DFT results

## SiO2 on 4H-SiC(11-20), O vacancy with added H (charge +1; 0.7 Å into the amorphous SiO2 from the interface; nearest its centre are H at 1.2 Å, O at 1.3 Å and Si at 1.6 Å) in a stack
PBEsol on HSE06 geometries results
remark: atoms' shifts narrowly missed their lab check; one small model of the interface; the passivant doesn't stay bonded at the defect
initial-state C 1s binding energy shift due to the defect, for a single atom 2.9 Å from the defect centre: 0.74 eV
initial-state Si 2p binding energy shift due to the defect, for a single atom 3.0 Å from the defect centre: 0.66 eV
initial-state C 1s binding energy shift due to the defect, for a single atom 3.0 Å from the defect centre: 0.53 eV
initial-state Si 2p binding energy shift due to the defect, for a single atom 3.2 Å from the defect centre: 0.52 eV
initial-state C 1s binding energy shift due to the defect, for a single atom 3.2 Å from the defect centre: 0.74 eV
initial-state Si 2p binding energy shift due to the defect, for a single atom 3.4 Å from the defect centre: 0.76 eV